{"formula": "orthorhombic CsGaBr4", "sg": "#62", "case": "V_Cs[0], 24-site supercell", "xc": "HSE", "remark": "doubtful: differences from other cells or methods may come from unequal k-meshes, smearings or other settings", "net spin magnetic moment per cell [μ_B]": 1, "maximum site-projected spin moment [μ_B]": 0.190}
{"formula": "MgCd5Se2Te4", "sg": "P3m1", "case": "neutral Se vacancy (site 2 of 2), 36-atom cell", "xc": "rev-vdW-DF2", "calculated widest DOS gap near the Fermi level E_F [eV]": 0.772, "calculated highest occupied to lowest unoccupied eigenvalue gap [eV]": 0.772}
{"formula": "Ba4PI5", "sg": "P-1", "xc": "HSE", "calculated widest DOS gap near the Fermi level E_F [eV]": 2.489, "calculated highest occupied to lowest unoccupied eigenvalue gap [eV]": 2.489}
{"formula": "hexagonal Mn5Si3", "sg": "#193", "case": "Sb_Si, 8.33% Sb substitution", "xc": "r²SCAN", "spin polarisation in the vicinity of the Fermi level [%]": -24.74, "maximum site-projected spin moment [μ_B]": 3.473}
{"formula": "TiHf4NbC6", "sg": "P3m1", "case": "Zr substituting for Hf (site 1 of 4), 1 in 16", "xc": "MVS", "mean density of states in a window of roughly ±0.4 eV centred on E_F [states/eV per atom]": 0.176}
{"formula": "HfSn4SSe9", "case": "Al substituting for Sn (site 2 of 4) in a sheet, 25% Al", "xc": "MGGAC", "work function φ [eV]": 6.81}
{"formula": "(110) tetragonal Y4AgZn surface", "sg": "#123", "case": "7.5 Å slab", "xc": "r²SCAN+D3(BJ)-ATM", "work function φ [eV]": 3.02}
{"formula": "(110) B2 ScZn surface", "sg": "#221", "case": "9.3 Å slab", "xc": "LDA", "work function φ [eV]": 3.93}
{"formula": "YbPdPb", "sg": "P-62m", "case": "(10-10) surface, 13.5 Å film", "xc": "r²SCAN", "surface energy per unit area [J m⁻²]": 0.99}
{"formula": "tetragonal CaCo2BP", "sg": "#107", "xc": "HSE12s", "calculated bandgap [eV]": 0.00}
{"formula": "tetragonal ScFe12", "sg": "#139", "case": "Ru_Fe (site 3 of 3), 1 out of 24", "xc": "PET-OMat-S (machine-learned potential)", "substitution energy E_sub [eV]": 0.21}
{"formula": "(010) triclinic RbSbS2 surface", "sg": "#2", "case": "9.2 Å slab", "xc": "r²SCAN+SOC", "remark": "doubtful: it includes the strain energy of another functional's geometry", "surface energy per unit area [J m⁻²]": 0.27}
{"formula": "zinc-blende BN", "case": "P_N, 1 out of 27", "xc": "BLYP", "remark": "doubtful: it includes the strain energy of another functional's geometry", "substitution energy E_sub [eV]": 6.45}
{"formula": "La4PdSeO2", "sg": "P2/m", "xc": "MACE-MPA-0 (machine-learned potential)", "cell volume per atom [Å³ per atom]": 22.1}
{"formula": "monoclinic ScSbSe3", "sg": "#11", "xc": "r²SCAN+rVV10", "ΔH_f [eV per atom]": -1.11}
{"formula": "tetragonal Sc2Zr2Ag", "sg": "#139", "xc": "GGA-PBEsol", "B_0 [GPa]": 85}